DFT-r2SCAN run on Ag-Au-In compound Ag15AuIn4 in No. 123 finished: ρλ along the worst axis = 12.7 ×10⁻¹⁶ Ω m²
DFT-r2SCAN run on YGa4 in Imma finished: ρλ along the worst axis = 19.6 ×10⁻¹⁶ Ω m²
DFT-r2SCAN run on Sr-Pt-Zn compound SrPt2Zn2 in No. 139 finished: ρλ along the worst axis = 68.0 ×10⁻¹⁶ Ω m²
DFT-r2SCAN run on Cu12Al3Si (copper aluminum silicide) in No. 123 finished: ρλ along the worst axis = 9.46 ×10⁻¹⁶ Ω m²
DFT-r2SCAN run on Y-Pd compound Y3Pd in No. 62 finished: ρλ along the worst axis = 41.8 ×10⁻¹⁶ Ω m², degree of transport spin polarisation = -10 %
DFT-r2SCAN run on Sc-Nb-Ga compound Sc5NbGa6 in No. 12 finished: ρλ along the worst axis = 33.5 ×10⁻¹⁶ Ω m²
DFT-r2SCAN run on Zr-Fe-Co compound Zr6FeCo in No. 38 finished: ρλ along the worst axis = 42.9 ×10⁻¹⁶ Ω m²
DFT-r2SCAN run on Sr2Ir4InSb3 (strontium iridium indium antimonide) in No. 115 finished: ρλ along the worst axis = 60.7 ×10⁻¹⁶ Ω m²
DFT-r2SCAN run on V-Ir-Pt compound V2Ir9Pt in No. 123 finished: ρλ along the worst axis = 16.3 ×10⁻¹⁶ Ω m²
r²SCAN+rVV10 run on Co2VTe6 (cobalt vanadium telluride) in No. 12 finished: ρλ along the worst axis = 61.3 ×10⁻¹⁶ Ω m²
r²SCAN+rVV10 run on Y5PtTe4 (yttrium platinum telluride) in No. 139 finished: ρλ along the worst axis = 95.5 ×10⁻¹⁶ Ω m²
DFT-r2SCAN run on Sr-Rh-Al compound SrRh2Al10 in No. 63 finished: ρλ along the worst axis = 39.9 ×10⁻¹⁶ Ω m²